First-principles data

Task: estimate the r2SCAN+rVV10 result for one Kr atom in amorphous-phase LaAlO3 (at one cell's lowest site, centred 2.18 Å from the nearest atom of the undisturbed glass, closest contact Kr to O 2.83 Å) (remark: not checked against measurements; a learned potential made the glass; bonds of the glass change; the energy may include a settling of the glass).
Answer: solution energy (relative to the free gas, negative if bound) 1.60 eV and ΔZPE of dissolution 0.02 eV

Q: What does harmonic transition-state theory on RPBE//rev-vdW-DF2 give for the reaction Mo((CH3)3CN)2Cl2* → Mo((CH3)3CN)2Cl* + Cl* on Mo(110) precovered with 5.7 CH3 per nm² (1.75 nm² cell) (remark: the saddle has no imaginary mode on a rigid slab; may be too fast, as any rise to the separated fragments isn't counted)?
A: The log10 of the reactive sticking probability at 300 °C, assuming no blocking by the layer is -24.6.

Task: estimate the r2SCAN result for zinc at a Σ7 (321)[-111] symmetrical tilt grain boundary in face-centered cubic iridium (substituting for Ir, 3.62 solute atoms per nm²).
Answer: nearest-neighbour Zn–Ir spacing (minimum) 2.48 Å, net atomic charge of the Zn solute from Bader analysis 0.65 e and extra boundary-normal displacement of the grains compared with the clean boundary (positive = expansion) 0.00 Å

Q: What does r2SCAN+rVV10 give for the band of the symmetric Sn-H stretch of SnH3 bonded to Ge (one mode per cell) at the reacting site after the step SnH4(g) → SnH3* + H* (at neighbouring atoms of two dimers in one row (bare Ge and bare Ge)) on clean Si(001)-2×1 (2.4 nm² cell) (remark: the product may have lower forms)?
A: The d_avg of the bonds involved in the stretching mode is 1.711 Å and the interatomic force constant along the bond axis, from the Cartesian Hessian is 12.6 eV/Å².

Q: What does LDA on PBEsol geometries give for amorphous Ni54Al36C10 (melt-quenched) (remark: some light atoms bonded to each other; not fully relaxed; a learned potential made the glass)?
A: The density of states at the Fermi energy N(EF) is 0.41 states/(eV atom).

Q: What does r2SCAN give for Ir on Al's site in wurtzite AlN (P63mc) (net spin 0 μB at charge +2 and 1 μB at charge +1) (remark: such energies were too low in their lab check)?
A: The vertical emission energy for radiative electron capture at charge state +2 is 3.06 eV, the vertical defect-to-conduction-band transition energy, initial charge +1 is 4.46 eV, the photon energy of vertical emission on hole capture at charge +1, if radiative is 0.45 eV and the vertical optical ionization energy, hole to the valence band, initial charge state +2 is 1.85 eV.

Q: What does r2SCAN on HSE06 geometries give for Se on O's site in monoclinic ZrO2 (P21/c) (charge +1, spin 1/2, on the O site with 3 Zr at a mean 2.09 Å, about C1 symmetry, nucleus: O with 3 Zr at 2.09 to 2.20 Å, 2.58 Å from the atom with the most spin) (remark: this charge is never the stable one)?
A: The ¹⁷O nuclear quadrupole coupling e²Qq/h is -1.15 MHz and the Voronoi spin population of the atom is 0.049 electrons.

Q: What does r2SCAN+rVV10 give for the band of the Si-O stretch of OH bonded to Si (mixed with the motion of the slab's own bonds; bend of OH bonded to Si; the higher in wavenumber of 2 such; 8 modes per cell) at the reacting site before the step O-MoOCl3* + H → O-MoOCl2* + HCl (earlier: MoOCl4 binds at O-H and loses Cl as HCl) on SiO2(101) (α-cristobalite, 4.9 single silanols/nm²) (1.6 nm² cell) (remark: such values missed their lab check in r2SCAN+rVV10)?
A: The lowest harmonic frequency in the band is 891 1/cm, the harmonic wavenumber of the highest mode in the band is 988 1/cm, the harmonic wavenumber ν̃ probed by a surface-normal electric field is 971 1/cm and the harmonic wavenumber for an electric field parallel to the surface is 928 1/cm.